According to rev-vdW-DF2, an ordered monolayer of the carboxylic acid C11H5F17O2 (R-COOH → RCOO* + ½ H2, R = 1H,1H,2H,2H-perfluorodecyl) on clean ZrN(100) surface (3.18 molecules/nm², 2 per cell) has a number of gauche defects in the tails of 1 per cell, an average number of bonds anchoring the adsorbate to the surface of 2 per molecule and a mean bond length between adsorbate O and surface Zr of 2.22 Å.
At the rev-vdW-DF2 level, an ordered monolayer of the thiol C4H10S (R-SH → RS* + ½ H2, R = butyl) on clean Re(0001) (4.36 molecules/nm², 2 per cell) shows a number of gauche defects in the tails of 0 per cell, an average number of bonds anchoring the adsorbate to the surface of 3 per molecule and a mean bond length between adsorbate S and surface Re of 2.56 Å.